Calculated properties

crystal, system, functional, remark, result
protonolysis reaction RuOF4(g) + HCOOH(g) → RuO(HCOO)F3(g) + HF(g), -, CCSD(T)//ωB97X-D3(BJ) (ωB97X-V for some structures), "the same calculation in ωB97M-V missed its lab check on activation energies; its basis overbinds saddles with such heavy atoms, so the barrier is probably too low", 298 K activation enthalpy for the singlet channel measured from the separated-reactant asymptote -30.3 kJ/mol
gas-phase ligand exchange Cu(acac)2 + Al(CH3)3 → Cu(acac)(CH3) + Al(acac)(CH3)2, acac: acetylacetonate, r2SCAN-D4//ωB97X-D3(BJ), not checked against measurements, enthalpic barrier at 298 K from infinitely separated reactants along the doublet reaction path -5.4 kJ/mol
gas-phase reaction MoCp2 + cyclo[NHSiH2NHSiH2] → MoH(cyclo[NSiH2NHSiH2])Cp2, second reactant: a molecular model of a silazane ring of two Si; surface modeled: silicon nitride, PW6B95-D3(BJ)//ωB97X-D3(BJ), not checked against measurements; a structure keeps a stray imaginary mode, ΔH‡(298 K) relative to separated reactants on the triplet surface 125.6 kJ/mol
the gas-phase ligand exchange GaH(CH3)2 + SiH4 → GaH2(CH3) + SiH3CH3, -, CCSD(T)//ωB97X-D3(BJ), "not checked against measurements; its basis overbinds saddles with such heavy atoms, so the barrier is probably too low", 298 K activation enthalpy for the singlet channel measured from the separated-reactant asymptote 112.4 kJ/mol